Task: estimate the SOGGA result for SrNi$_{4}$SbAs$_{2}$ [P4/mmm].
Answer: average DOS within approximately ±0.4 eV of the Fermi level 0.773 states/eV per atom

Q: What does r2SCAN+SOC give for Pt substituting for Ti in C54 TiSi2 [Fddd] (1 in 12)?
A: The average DOS within approximately ±0.4 eV of the Fermi level is 0.324 states/eV per atom.

Q: What does DFT (PBEsol) give for the (010) Hg$_{3}$S$_{2}$Se surface [Cc] (12.7 Å film)?
A: The VBM depth below vacuum is 5.39 eV.

Task: estimate the rVV10 result for Sb$_{4}$S$_{2}$SeTe$_{3}$ [Cm].
Answer: cell length a 19.68 angstrom, unit-cell parameter b 4.207 angstrom, c 7.325 angstrom, mass per unit volume 5.589 g/cm3, mean NN distance 2.897 angstrom and ∠(a, c) of the conventional cell 97.21 degrees